1. α-cristobalite SiO₂(101) slab bearing 4.9 single silanols (≡Si-OH) per square nanometer of surface, band of the bend of OH bonded to Si (2 modes per cell) at the reacting site before the step O-HfI3* + NH3 → O-HfI2(NH2)* + HI (earlier: HfI4 binds at O-H and loses I as HI), simulation cell of 1.6 nm²: PBEsol (remark: such values missed their lab check in r2SCAN+rVV10) intensity-weighted average harmonic wavenumber 878 cm⁻¹